Crystal & Symmetry & System & Theory & Frequency of the lowest Γ-point optical mode (negative values denote imaginary frequencies) [cm⁻¹] \\
\hline
orthorhombic TiSi & Cmmm, No. 65 & under uniaxial strain of +1.5% in the [001] direction & SG4 & 151.6 \\
tetragonal SnNiRhLaSb & P4/nmm, No. 129 & - & PET-OMat-S (machine-learned potential) & 62.64 \\